Simulation summary

Q: What does PBE+D3(BJ) give for CeLaTe6 (Amm2)?
A: The net moment is 0.07 μB per atom.